Q: What does r²SCAN give for heavily doped InGaZnO4 (R3m) in which 1.4×10²¹ silicon atoms per cm³ replace 11.1% of the indium atoms (Ga/Zn layer-ordered crystal, periodic neutral dopants, pristine r2SCAN cell, no SOC) (remark: not checked against measurements)?
A: The Fermi level above the conduction band edge is 1.330 eV.

Task: estimate the rev-vdW-DF2 result for CN adlayer on Si-terminated Mo3Si(110) (surface cell area 1.35 nm²) (remark: the surface itself rearranges).
Answer: work function (8.9 per nm²) 7.13 eV and mean Bader charge per adsorbate (8.9 per nm²) -1.12 e

Task: estimate the r2SCAN ΔSCF on r2SCAN+rVV10 geometries result for an O atom (bonded to H and O; donating an H bond to O) of intact adsorbed H2O2 on dried amorphous SiO2 surface with strained, exposed Si and a free OH density of 1.4 nm⁻² (coverage 0.69 × 10¹⁴ cm⁻²) (remark: not checked against measurements; one small patch, and a learned potential made the glass; the surface is metastable, as it has a lower form).
Answer: initial-state part of the O 1s shift (relative to O bonded to H and O in gaseous H2O2) 1.08 eV

Q: What does r2SCAN with semicore states give for a Zn atom (bonded to 4 O at 1.97 to 2.06 Å) in a-InGaZnO4 cooled at a rate of 270 × 10¹² K/s (quenched sample no. 4, free of defects) (remark: such values missed their lab check; a learned potential made the glass)?
A: The quadrupole coupling C_Q of ⁶⁷Zn is 17.9 MHz.

Q: What does r2SCAN+rVV10//rev-vdW-DF2 give for the Langmuir–Hinshelwood step cyclo[CCCCHCH(O)CH](a) + O(a) → cyclo[CCCCCH(O)CH](a) + OH(a) over Mo(110) (remark: not checked against measurements)?
A: The reaction energy (each species adsorbed separately) is 0.90 eV.

Q: What does optB88-vdW//r2SCAN+rVV10 give for the reaction HfCp(NMe2)3 → C11H22HfN3* + H* (by C-H scission; HfCp(NMe2)3 = (cyclopentadienyl)tris(dimethylamido)hafnium) at a full inhibitor layer of ethanol (bound by EtOH → C2H5O* + ½ H2; 4.7 per nm²), less one molecule per cell, on pristine Cu(111) (1.48 nm² supercell) (remark: not checked against measurements; the inhibitors move aside, over an unknown barrier)?
A: The transition-state energy (relative to the separated reactants) is 0.33 eV, the activation barrier (from the adsorbed state) is 1.36 eV, the shift of the transition-state energy by the inhibitor (inhibited less uninhibited surface, each at its best site) is 0.86 eV and the reaction energy (from the separated reactants to the adsorbed products) is 0.11 eV.

Q: What does PBE0-D3(BJ)/SMD//B3LYP-D4 with 12 explicit outer waters give for the replacement of H2O by Cl⁻ in aqueous [RhCl5(H2O)]²⁻ to form [RhCl6]³⁻ (remark: the same calculation in ωB97M-V/SMD missed its lab check; the method's mean absolute error on like measurements is 2.2 log units)?
A: The log10 of the binding constant at 25 °C is -5.5.

Q: What does scalar-relativistic r2SCAN give for the cobalt–bismuth neutral-atom pair in isolation (best candidate found for the electronic ground state)?
A: The energy of the next electron configuration found above the lowest (1.5 Å apart) is 0.04 eV, the energy of the next electron configuration found above the lowest (1.6 Å apart) is 0.05 eV, the energy of the next electron configuration found above the lowest (1.8 Å apart) is 0.39 eV, the energy of the next electron configuration found above the lowest (2 Å apart) is 0.16 eV and the energy of the next electron configuration found above the lowest (2.2 Å apart) is 0.01 eV.

Task: estimate the B2GP-PLYP-D3(BJ)//ωB97X-D3(BJ) result for CO(g) + e⁻ → C(g) + O⁻(g) (remark: not checked against measurements).
Answer: thermochemical threshold energy at 0 K 9.56 eV

Q: What does DD-r2SCAN give for O-site P in baddeleyite-type hafnium oxide (at the O site with 3 Hf neighbors (average distance 2.08 Å), spin moment 1 μB in the 0 charge state and 0 μB in the -1 charge state) (remark: one charge is never the lowest (negative U); such values missed their lab check)?
A: The emission width at 0 K (electron capture at charge 0) is 0.52 eV.

Q: What does rev-vdW-DF2 give for SiH2F adsorbed on the Si-terminated TaSi2(10-12) surface?
A: The shortest bond from adsorbate Si to surface Si is 2.32 Å, the shortest bond from adsorbate Si to surface Ta is 2.81 Å, the shortest bond from adsorbate H to surface Ta is 1.97 Å, the F-Si bond length within the adsorbate is 1.62 Å and the longest Si-H bond length within the adsorbate is 1.61 Å.

Q: What does r2SCAN + T-matrix and Boltzmann transport give for Si-site C in β-silicon nitride (isotropic average, with 1e20 neutral defects per cm³) (remark: this method missed its lab check; this method makes the pure crystal's conductivity far too high)?
A: The added thermal resistivity at 300 K is 1.4 m K/kW.

Task: estimate the scalar-relativistic r2SCAN result for an isolated pair of neutral Ne and Ge atoms (lowest electronic state found, head-on collision, by centre-of-mass energy) (remark: not checked against measurements).
Answer: distance of closest approach (at 1000 eV) 0.4295 Å and distance of closest approach (at 3000 eV) 0.2818 Å

Q: What does r²SCAN give for an O atom (bonded to 4 Zn; 3.61 Å from the defect) at interstitial H (charge -1; as H on metal; nearest metals Zn at 1.7 Å, Zn at 1.7 Å, Zn at 2.5 Å, Zn at 2.7 Å and Zn at 2.8 Å) in non-crystalline In-Zn oxide of metal composition In:Zn = 1:3 (remark: such values missed their lab check; a learned potential made the glass; usually not the lowest form at this charge)?
A: The quadrupole coupling C_Q of ¹⁷O is 2.83 MHz and the field-gradient asymmetry η is 0.12.

Q: What does r2SCAN-D4/SMD//B3LYP-D4 give for the reaction of [BF2(OH)-OH]⁻ with HF in water that breaks the B-O bond of the anion (1 M etchant, 3 more waters treated explicitly, direct channel with no intermediate adduct, distinct from the lowest-lying path found) (remark: this method missed its lab check)?
A: The Gibbs energy barrier at 25 °C (largest rise from the reactants or any minimum reached first) is 63.3 kJ/mol.

Q: What does r2SCAN+rVV10 give for a free-standing (01-11) film of 6 cation layers cut from hexagonal (P-3m1) La2O3 (planes indexed in a 3.9 × 3.9 × 6.1 Å lattice, (2×1) surface mesh, loading of 3 HCl/55 Å² on each face) (remark: not checked against measurements; sensitive to the arrangement of H)?
A: The spacing between cation layers 1 and 2 (counted from the face with the higher vacuum level) is 3.017 Å, the spacing between cation layers 2 and 3 (counted from the face with the higher vacuum level) is 3.019 Å, the spacing between cation layers 3 and 4 (counted from the face with the higher vacuum level) is 2.954 Å, the spacing between cation layers 4 and 5 (counted from the face with the higher vacuum level) is 3.018 Å and the spacing between cation layers 5 and 6 (counted from the face with the higher vacuum level) is 3.020 Å.